GeWO₅ [I4mm, #107]
functional: PBEsol
atomic volume: 16 Å^3/atom

SrPbTi₂O₆ [Amm2, #38]
functional: MACE-MPA-0 (machine-learned potential)
remark: without LO-TO splitting
highest optical phonon frequency at Γ: 709 cm^-1

SiPBr [Ima2]
functional: PBE+D3(BJ)
formation energy: -0.1 eV/atom

MoTiSe4, sheet, on the lattice of HfTiSe4
functional: PBEsol
WF: 5.3 eV

TiTaSi2 [P-6m2], +2.4% uniaxial strain along [001]
functional: MACE-MPA-0 (machine-learned potential)
lowest zone-center optical phonon frequency (negative if imaginary): 112.0 cm^-1

SbGaSe2Te [R3m]
functional: LDA
atomic volume: 25 Å^3/atom

HfTaC₂ [P4/mmm, #123]
functional: PBE
D_calc: 13.48 g/cc
nearest-neighbor distance averaged over all atoms: 2.270 Å
a: 3.225 Å
unit-cell parameter c: 4.539 Å
avg. NN distance at the Ta site (6 neighbors): 2.277 Å
observed: Ta0.5Hf0.5C (alloy, rock salt, Fm-3m): density 13.6 g/cm³ (X-ray diffraction)

NaBiZrTiO₆ [Cm, #8]
functional: PBE
remark: doubtful
direction-averaged hole mass m_h (harmonic mean): 1.765 m0

GeSiN₂O [Cm, #8], uniaxially strained by -1.5% along [010]
functional: PBE
first-shell Si bond distance (max.): 1.750 Å
average strain perpendicular to the loading direction: 0.343 %

ordered Sc₂Se₁.₅Te₁.₅, ultrathin sheet
functional: revTPSS
direction-averaged hole mass m_h (harmonic mean): 0.239 m0

TaNbCN [P-6, #174], (11-20)-plane biaxial strain: +1.5%
functional: PBE
atomic volume: 12 Å^3/atom

RbOH [Cmcm, #63], (001)-plane biaxial strain: -2%
functional: PET-OMat-S+D3(BJ) (machine-learned potential)
atomic volume: 17 Å^3/atom